Calculated properties

Calculations on orthorhombic Zr2SrBaO6 (space group Pmma) (33% unlike-species pairs, Pmma ordering) with LAK yield a calculated band gap of 4.09 eV.